Computed values

TaTi3Co12 (space group Immm) | PBEsol | energy of mixing from TiCo3 and TaCo3 in the I4/mmm structure: 2.197 meV/atom | Poisson's ratio (Hill average): 0.320 | longitudinal speed of sound in a polycrystal: 5.952 km/s | transverse speed of sound in a polycrystal: 3.065 km/s | elastic Debye temperature: 453.6 K